According to GGA-PBE, Hf5 N6 Zr1 [P6̄2m, no. 189] has an average DOS within approximately ±0.4 eV of the Fermi level of 0.264 states/eV per atom, a Hill shear modulus of 158.1 GPa, a Young's modulus E in the Hill approximation of 393.6 GPa, an elastic stiffness constant C11 of 508.9 GPa, an elastic stiffness constant C12 of 142.5 GPa and an elastic stiffness constant C13 of 118.3 GPa.
At the r²SCAN level, a neutral vacant carbon site (site 1 of 3) in C5 Hf8 [R3̄m, no. 166] (supercell of 26 atoms) shows an average DOS within approximately ±0.4 eV of the Fermi level of 0.454 states/eV per atom.
According to LDA, an antimony-on-germanium substitution (2-fold site) in C2 Ge2 Si3 Sn1 [Pmm2, no. 25] (+3% biaxial strain in the (001) plane (indexed on the ordered cell), 1 in 8) has an average DOS within approximately ±0.4 eV of the Fermi level of 0.227 states/eV per atom.
According to optB86b-vdW, neutral antisite cobalt on the aluminum sublattice in Al1 Co4 Ti1 [F4̄3m, no. 216] (supercell of 24 atoms) has an average DOS within approximately ±0.4 eV of the Fermi level of 1.313 states/eV per atom, a degree of spin polarisation around EF of -40.43 %, a net spin magnetization integrated over the cell of 11.57 Bohr magnetons and a highest spin moment of any atom of 1.334 Bohr magnetons.
According to GGA-PBEsol, a tin-on-niobium substitution in C4 Nb1 Zr3 [R3̄m, no. 166] (substituted fraction x = 1/4) has an average DOS within approximately ±0.4 eV of the Fermi level of 0.230 states/eV per atom.
According to BLYP, Al2 In1 N2 P1 [P3m1, no. 156] has an average DOS within approximately ±0.4 eV of the Fermi level of 0.067 states/eV per atom.
According to r²SCAN, a neutral interstitial oxygen atom in Bi2 K1 [Fd3̄m, no. 227] (supercell of 24 atoms) (remark: doubtful: the k-mesh, or the interpolation on it, may be too coarse) has an average DOS within approximately ±0.4 eV of the Fermi level of 0.302 states/eV per atom.
According to r²SCAN, As8 Mo1 Nb1 Ta1 W1 [Cm, no. 8] has an average DOS within approximately ±0.4 eV of the Fermi level of 0.309 states/eV per atom and a mixing energy relative to TaNbW₂As₈ and TaNbMo₂As₈ in the Cm structure of -0.748 meV/atom.
At the rSCAN level, Rh3Co2Ni [R32] shows an average DOS within approximately ±0.4 eV of the Fermi level of 0.924 states/eV per atom, a degree of spin polarisation around EF of -47.47 % and a highest spin moment of any atom of 2.106 Bohr magnetons.
According to GGA-PBE, an indium-on-silicon substitution (site 5 of 5) in Ge1 Si5 W3 [Cm, no. 8] (substituted fraction x = 1/15) has an average DOS within approximately ±0.4 eV of the Fermi level of 0.203 states/eV per atom.
At the GGA-PBEsol level, a gallium-on-silicon substitution (next to 4 C) in C2 Ge1 Si3 [I4̄m2, no. 119] (substituted fraction x = 1/15) shows an average DOS within approximately ±0.4 eV of the Fermi level of 0.182 states/eV per atom.
At the GGA-PBEsol level, neutral antisite tantalum on the lead sublattice in Pb1 S2 Ta1 [P6₃/mmc, no. 194] (supercell of 32 atoms) shows an average DOS within approximately ±0.4 eV of the Fermi level of 0.442 states/eV per atom.
According to LDA, the neutral boron self-interstitial in B6 Y1 [Pm3̄m, no. 221] (supercell of 28 atoms) has an average DOS within approximately ±0.4 eV of the Fermi level of 0.102 states/eV per atom.
At the WC level, Co1 Ru1 [P4/mmm, no. 123] shows an average DOS within approximately ±0.4 eV of the Fermi level of 1.452 states/eV per atom, a degree of spin polarisation around EF of 0.40 % and a highest spin moment of any atom of 0.676 Bohr magnetons.
At the revPBE level, a germanium-on-arsenic substitution in As1 Ga3 Sb2 [P3m1, no. 156] (substituted fraction x = 1/4) shows an average DOS within approximately ±0.4 eV of the Fermi level of 0.150 states/eV per atom.
At the r²SCAN level, Nb1 S2 Sn1 [P6₃/mmc, no. 194] (remark: doubtful) shows an average DOS within approximately ±0.4 eV of the Fermi level of 0.321 states/eV per atom.